Simulation summary

1. ordered Sn₀.₂₅Si₀.₇₅O₂ (space group C2), -1.5% uniaxial strain along [010]: SevenNet-0 (machine-learned potential) energy relative to the unstrained structure 0.320 meV per atom, uniaxial tensile stress (negative in compression) -0.410 GPa
2. Ba2YTaO6 (space group P4/mmm), +2% uniaxial strain along [110], other dimensions held: CHGNet 0.3.0 (machine-learned potential) energy relative to the unstrained structure 4.305 meV per atom, uniaxial tensile stress (negative in compression) 4.195 GPa